* α-cristobalite SiO2(101) with 4.9 single silanols per nm², etch step (*O)2SiCl2 + Cl2(g) → (*O)SiCl3 + *OCl (Cl2 breaking the Si-O back bond; once the site has reacted with 1 HCl), 1.63 nm² cell: transition-state theory on HSE06-D3(BJ)//r2SCAN+rVV10 (remark: r2SCAN+rVV10 missed its lab check on barriers; a lower path may exist) log₁₀ of the barrier-crossing rate (s⁻¹ per free site) from the gas phase at 25 °C and 1 Torr -44.7, log₁₀ of the barrier-crossing rate (s⁻¹ per free site) from the gas phase at 250 °C and 1 Torr -24.8, log₁₀ of the barrier-crossing rate (s⁻¹ per free site) from the gas phase at 600 °C and 1 Torr -14.0, log10 of the rate constant in s⁻¹ for reaction from the adsorbed state at 25 °C -40.0, log10 of the rate constant in s⁻¹ for reaction from the adsorbed state at 250 °C -17.9, log10 of the rate constant in s⁻¹ for reaction from the adsorbed state at 600 °C -6.2
* hexagonal tantalum nitride (TaN) (P-62m, hexagonal), interstitial C atom, energetically preferred kick-out site, C on the N site with the N atom pushed off-lattice, C coordinated by 5 Ta: r2SCAN Bader charge on C -1.76 e, QTAIM atomic basin volume of C 10.8 Å³